Simulation summary

compound  symmetry  theory  average DOS within approximately ±0.2 eV of the Fermi level [states/eV per atom]  spin polarization near the Fermi level [%]  largest on-site spin moment [Bohr magnetons]
CoIn  C2/m  HSE  0.215  22.70  1.920